Calculated properties

| Crystal | Symmetry | Case | Method | Result |
|---|---|---|---|---|
| ordered GaTe0.5Se0.25S0.25 | Pm | - | MACE-MPA-0+D3(BJ) (machine-learned potential) | lowest q = 0 optical phonon frequency ν_opt (minus sign if imaginary) 53.10 1/cm |
| TiSeTe | - | two-dimensional structure | PET-OMat-S (machine-learned potential) | lowest q = 0 optical phonon frequency ν_opt (minus sign if imaginary) 60.12 1/cm |
| Sn3TlN | Pm-3m | - | PET-OMat-S (machine-learned potential) | lowest q = 0 optical phonon frequency ν_opt (minus sign if imaginary) -249.9 1/cm |
| Sr2ZrGeO6 | Fm-3m | - | DFT-PBEsol | lowest q = 0 optical phonon frequency ν_opt (minus sign if imaginary) -103.1 1/cm; orientationally averaged electronic relative permittivity ε_r,∞ 4.444 |